tetragonal CsInTe2 [I4/mcm, no. 140] by DFT (PBE) → total magnetic moment per atom 0.00 μB per atom
orthorhombic BaCu2ZrSe4 [Pma2, no. 28] by HSEsol → total magnetic moment per atom 0.00 μB per atom